First-principles data

Task: estimate the r²SCAN result for KLaCrO<sub>3</sub> (space group Imm2, orthorhombic) (remark: not the ground state).
Answer: density of states within about 0.2 eV of the Fermi level 0.148 states/eV per atom, spin polarisation near the Fermi level 28.26 % and largest spin moment on one atom 2.679 μB

Q: What does LAK give for Nb<sub>2</sub>CN (space group P4/nmm, tetragonal) (-2.4% [001] uniaxial strain)?
A: The density of states within about 0.2 eV of the Fermi level is 0.404 states/eV per atom.

Q: What does LDA give for HfWO<sub>4</sub> (space group I-4m2, tetragonal)?
A: The density of states within about 0.2 eV of the Fermi level is 0.475 states/eV per atom.

Task: estimate the rSCAN result for VReS3Se (space group P3m1).
Answer: density of states within about 0.2 eV of the Fermi level 0.487 states/eV per atom, spin polarisation near the Fermi level -5.47 % and largest spin moment on one atom 0.819 μB